Simulation summary

Compound, System, Functional, Result
alpha-zirconium, "+3% biaxial strain in the (10-10) plane, other dimensions held", DFT (PBE), "density of states within about 0.2 eV of the Fermi level 1.108 states/eV per atom; mean Fermi velocity 3.099 10⁵ m/s; energy relative to the unstrained cell 27.39 meV/atom; mean in-plane stress, positive in tension 5.917 GPa"
MoReS4, "nanosheet, +6% biaxial strain in its plane", DFT (PBEsol), "density of states within about 0.2 eV of the Fermi level 0.685 states/eV per atom; energy relative to the unstrained cell 63.40 meV/atom; mean in-plane stress, positive in tension 5.059 N/m"